First-principles data

Crystal, Symmetry, Case, Method, Result
ordered HgS₀.₂₅Se₀.₂₅Te₀.₅, "P3m1, no. 156", -, GGA-PBEsol, incompressibility 47 GPa
ordered CdSi₀.₅Ge₀.₅P₀.₅As₁.₅, "P1, no. 1", on the lattice of Zn2SiGePAs3, r²SCAN, mean nearest-neighbor separation 2.304 Å; ⟨d⟩ from the Cd site to its 4 NNs 2.515 Å
Ba₂SeS₂, "C2/m, no. 12", -, r²SCAN, theoretical VBM–CBM gap 1.81 eV
TaNb₂S₆H₃, "Cm, no. 8", -, LDA, cell volume per atom 14.1 Å³ per atom
Zn₃RhGa₂, "Immm, no. 71", -, GGA-PBEsol, θD from the mean sound velocity 305.9 K
PdAl₄Si, "I4₁/amd, no. 141", -, HSE, DOS near EF (about ±0.4 eV) 0.216 states/eV per atom
Ir₃PtGe₄, "P4/mmm, no. 123", -, PET-OMAD-S (machine-learned potential), softest optical mode frequency at q = 0 (negative if unstable) 26.06 1/cm
ZnIn3PTe2Se2, P1, -, GGA-PBEsol, heat of formation -0.38 eV atom⁻¹
CsCuCdS₂, "Cmme, no. 67", -, GGA-PBEsol, heat of formation -0.73 eV atom⁻¹
LiK₂BiBr₆, "R3, no. 146", -, GGA-PBEsol, mh* (harmonic average over directions) 1.793 m_e; shear modulus (VRH average) 5.22 GPa; VRH-averaged elastic modulus E 14.24 GPa; elastic tensor component C11 29.46 GPa; elastic tensor component C12 18.40 GPa
MgScGa2, P4/mmm, -, MACE-MPA-0 (machine-learned potential), cell volume per atom 18.5 Å³ per atom
Ni₃InSi₂, "P6/mmm, no. 191", -, AM05, heat of formation -0.47 eV atom⁻¹
CaAuZn3, I4mm, -, r²SCAN+SOC, DOS near EF (about ±0.2 eV) 0.437 states/eV per atom
PdNiO2, R-3m, -, LDA, cell volume per atom 10.1 Å³ per atom
ZrSi₂Ge₃, "P3m1, no. 156", -, HSE, theoretical VBM–CBM gap 0.22 eV
Ta₄AuC₂P, "P-6m2, no. 187", -, r²SCAN+SOC, cell volume per atom 14.1 Å³ per atom
LiZrNO, "Pmmn, no. 59", -, HSE, crystallographic density Dx 4.899 g/cc; mean nearest-neighbor separation 2.142 Å; cell length a 3.210 Å; b 4.299 Å; lattice constant c 6.297 Å; ⟨d⟩ from the Zr site to its 6 NNs 2.168 Å
scandium oxysulfide, "P-3m1, no. 164", -1.5% biaxial strain in the (0001) plane, HSE, theoretical lowest direct bandgap 3.949 eV
KAlSbH, "R3m, no. 160", -1% biaxial strain in the (0001) plane, r²SCAN, cell length a 4.316 Å; lattice constant c 19.14 Å; crystallographic density Dx 3.047 g/cc; mean nearest-neighbor separation 2.181 Å; minimum first-shell coordination distance d_min of K 2.749 Å; longest K–neighbour distance in the first coordination sphere 2.749 Å
Sr₂Au₃Pb, "R-3m, no. 166", on the lattice of Sr2Au3Ge, HSE, theoretical VBM–CBM gap 0.00 eV
ordered Cd₀.₆₂₅Hg₀.₃₇₅S, "P3m1, no. 156", -1% biaxial strain in the (0001) plane, r²SCAN, cell volume per atom 25.4 Å³ per atom
ordered BeZn₀.₅Hg₀.₅S₂, "P-42m, no. 111", -, r²SCAN, cell volume per atom 18.2 Å³ per atom
orthorhombic tridymite (silica), "C222₁, no. 20", -2% biaxial strain in the (100) plane, PET-OMAD-S+D3(BJ) (machine-learned potential), strain energy 3.290 meV per atom; average in-plane stress (tensile positive) -1.996 GPa
Pd4Au, Immm, +0.5% biaxial strain in the (010) plane, GGA-PBEsol, cell volume per atom 15.1 Å³ per atom